Calculated properties

DFT (r2SCAN) run on tetragonal BaB2C2 [P4/mbm] finished: position of the reflectivity dip = 420 nm, minimum reflectance of the dip = 20 %
DFT (r2SCAN) run on hexagonal Mg3RhCu2In3 [P-62m] finished: position of the reflectivity dip = 600 nm, minimum reflectance of the dip = 63 %
DFT (r2SCAN) run on La6RuRh2Ir [R3] finished: position of the reflectivity dip = 580 nm, minimum reflectance of the dip = 48 %
DFT (r2SCAN) run on monoclinic RhAs4 [P21/c] finished: position of the reflectivity dip = 660 nm, minimum reflectance of the dip = 42 %
DFT (r2SCAN) run on hexagonal Ba4SrAl5Sn [P-6m2] finished: position of the reflectivity dip = 460 nm, minimum reflectance of the dip = 47 %
r2SCAN+rVV10 run on cubic Ag4Te3 [Fd-3m] finished: position of the reflectivity dip = 600 nm, minimum reflectance of the dip = 3 %
DFT (r2SCAN) run on orthorhombic ZrNiZn4 [Pmma] finished: position of the reflectivity dip = 570 nm, minimum reflectance of the dip = 49 %
r2SCAN+rVV10 run on orthorhombic TiBi4 [Ibam] finished: position of the reflectivity dip = 480 nm, minimum reflectance of the dip = 58 %
DFT (r2SCAN) run on orthorhombic Ag3Te2 [Ibam] finished: position of the reflectivity dip = 680 nm, minimum reflectance of the dip = 17 %
r2SCAN+rVV10 run on tetragonal Sn4SbTe5 [I4/m] finished: position of the reflectivity dip = 480 nm, minimum reflectance of the dip = 72 %
DFT (r2SCAN) run on tetragonal Ti2V2In [I4/mmm] finished: position of the reflectivity dip = 390 nm, minimum reflectance of the dip = 51 %
DFT (r2SCAN) run on monoclinic AgCuS4 [P2/c] finished: position of the reflectivity dip = 520 nm, minimum reflectance of the dip = 14 %
DFT (r2SCAN) run on rhombohedral Li2AgAl2 [R-3m] finished: position of the reflectivity dip = 420 nm, minimum reflectance of the dip = 53 %
DFT (r2SCAN) run on monoclinic LaAgZn11 [C2/m] finished: position of the reflectivity dip = 720 nm, minimum reflectance of the dip = 68 %
DFT (r2SCAN) run on tetragonal Sr2Au4Zn3Sn [P-4m2] finished: position of the reflectivity dip = 690 nm, minimum reflectance of the dip = 70 %
DFT (r2SCAN) run on monoclinic Ag2InGa2 [C2/m] finished: position of the reflectivity dip = 740 nm, minimum reflectance of the dip = 71 %
DFT (r2SCAN) run on orthorhombic Ca2Au3Zn [Pmm2] finished: position of the reflectivity dip = 600 nm, minimum reflectance of the dip = 49 %
DFT (r2SCAN) run on Ba2CuZn3Sn4 [P-4m2] finished: position of the reflectivity dip = 720 nm, minimum reflectance of the dip = 48 %
DFT (r2SCAN) run on rhombohedral RhTeS2 [R-3m] finished: position of the reflectivity dip = 490 nm, minimum reflectance of the dip = 41 %
DFT (r2SCAN) run on tetragonal ScTiCoRu [P4mm] finished: position of the reflectivity dip = 660 nm, minimum reflectance of the dip = 50 %
DFT (r2SCAN) run on orthorhombic TiTa2Rh5 [Pbam] finished: position of the reflectivity dip = 520 nm, minimum reflectance of the dip = 51 %
r2SCAN+rVV10 run on Ba2RhIr [R3m] finished: position of the reflectivity dip = 630 nm, minimum reflectance of the dip = 37 %
DFT (r2SCAN) run on BaNi4Sb12 [Im-3] finished: position of the reflectivity dip = 470 nm, minimum reflectance of the dip = 56 %
DFT (r2SCAN) run on tetragonal Mg2Sb [I4/mmm] finished: position of the reflectivity dip = 500 nm, minimum reflectance of the dip = 46 %
DFT (r2SCAN) run on tetragonal Y7Sn3C2 [I4/mmm] finished: position of the reflectivity dip = 390 nm, minimum reflectance of the dip = 39 %
DFT (r2SCAN) run on rhombohedral YSc3Pd8Sn4 [R-3m] finished: position of the reflectivity dip = 460 nm, minimum reflectance of the dip = 33 %
r2SCAN+rVV10 run on monoclinic Rb(NH3)2Se [C2/c] finished: position of the reflectivity dip = 550 nm, minimum reflectance of the dip = 6 %
DFT (r2SCAN) run on tetragonal CaCuAuSi2 [I-4m2] finished: position of the reflectivity dip = 620 nm, minimum reflectance of the dip = 36 %
DFT (r2SCAN) run on tetragonal Y2Pd2Pb [P4/mbm] finished: position of the reflectivity dip = 560 nm, minimum reflectance of the dip = 49 %
DFT (r2SCAN) run on tetragonal NdGa2Al2 [I4/mmm] finished: position of the reflectivity dip = 390 nm, minimum reflectance of the dip = 56 %
DFT (r2SCAN) run on rhombohedral Sr3MgAl8 [R3m] finished: position of the reflectivity dip = 420 nm, minimum reflectance of the dip = 61 %
DFT (r2SCAN) run on tetragonal Ti4NiSi [P4/mcc] finished: position of the reflectivity dip = 510 nm, minimum reflectance of the dip = 48 %